Within hybrid DFT (HSE06), P on Si's site with added H near the interface of Si4O5N2 on Si(001) (7.7 Å into the Si from interface 1) (remark: one site in one model; not checked against measurements) is found to have a BE vs. interstitial H at depth 5.5 Å in Si (E_F at Si midgap, positive = bound) of 0.20 eV and an E_bind w.r.t. interstitial H lying 5.5 Å into the Si (ε_F = E_CBM of Si, positive if exothermic) of 0.74 eV.